First-principles data

amorphous SiO2 surface with an OH density of 4.1 nm⁻², reaction C4H10O3P* + H2O → BuPO3H2 + OH* at a full inhibitor layer of butylphosphonic acid (bound by BuPO3H2 + OH* → PC4H10O3* + H2O; 3.4 per nm²), 10 Pa gas pressure, 1.45 nm² cell / transition-state theory on optB88-vdW//r2SCAN+rVV10 (remark: r2SCAN+rVV10 missed its lab check on layers' densities and losses; one patch of a glass that a learned potential made; the loss may only thin the layer; the saddle covers only part of the step; the slab has a lower form; the top comes before the co-reactant splits) / base-10 logarithm of the per-site net rate in s⁻¹ at 150 °C, assuming no competing reactions: -5.7 / base-10 logarithm of the per-site net rate in s⁻¹ at 250 °C, assuming no competing reactions: -4.4 / base-10 logarithm of the per-site net rate in s⁻¹ at 350 °C, assuming no competing reactions: -3.5 / base-10 logarithm of the per-site net rate in s⁻¹ at 450 °C, assuming no competing reactions: -2.9